bare copper(111), reaction C6H5S* + H2 → PhSH + H* at a full inhibitor layer of benzenethiol (bound by PhSH → C6H5S* + ½ H2; 5.4 per nm²), cell footprint 1.48 nm² by r²SCAN+rVV10 => dTS(H–S) of the bond formed in the reaction 1.68 Å, transition-state distance of the cleaved H-H bond 1.07 Å, S-Cu interatomic distance at the TS geometry (min. of 3 bonds broken in the reaction) 2.34 Å, longest of the 3 scissile S–Cu bond lengths in the TS geometry 2.69 Å, TS imaginary frequency (lower bound) 1010 1/cm, ZPE correction to the transition-state energy, relative to the separated reactants 0.00 eV
clean TiN (100) facet, reaction C8H17S* + H2 → OctSH + H* at a full inhibitor layer of 1-octanethiol (bound by OctSH → C8H17S* + ½ H2; 5.6 per nm²), cell footprint 1.78 nm² by r²SCAN+rVV10 => dTS(H–S) of the bond formed in the reaction 1.46 Å, transition-state distance of the cleaved H-H bond 1.25 Å, shorter of the two scissile sulfur–titanium bond distances at the transition state 2.66 Å, sulfur–titanium distance in the transition state for the longer of the two such bonds broken in the reaction 2.67 Å, TS imaginary frequency (lower bound) 713 1/cm, ZPE correction to the transition-state energy, relative to the separated reactants 0.07 eV
bare Ru(0001), reaction C2H5S* + H2 → C2H6S + H* at a full inhibitor layer of diethyl sulfide (bound by Et2S → C2H5S* + C2H5*; 2.5 per nm²), 1.57 nm² cell by r²SCAN+rVV10 (remark: the reference surface relaxed to a lower form) => dTS(H–S) of the bond formed in the reaction 1.46 Å, transition-state distance of the cleaved H-H bond 1.26 Å, S-Ru interatomic distance at the TS geometry (min. of 3 bonds broken in the reaction) 2.30 Å, longest of the 3 scissile S–Ru bond lengths in the TS geometry 3.09 Å, TS imaginary frequency (lower bound) 883 1/cm, ZPE correction to the transition-state energy, relative to the separated reactants 0.05 eV
a-HfO₂ with a surface OH coverage of 6.7 per nm², reaction C8H17S* + H2O → OctSH + OH* at a full inhibitor layer of 1-octanethiol (bound by OctSH + OH* → C8H17S* + H2O; 4.2 per nm²), cell footprint 1.19 nm² by r²SCAN+rVV10 (remark: one patch of a glass that a learned potential made) => dTS(H–S) of the bond formed in the reaction 1.52 Å, dTS(O–Hf) of the bond formed in the reaction 3.12 Å, dTS(O–H) of the bond cleaved in the reaction 1.47 Å, dTS(S–Hf) of the bond cleaved in the reaction 2.65 Å, TS imaginary frequency (lower bound) 574 1/cm, ZPE correction to the transition-state energy, relative to the separated reactants -0.04 eV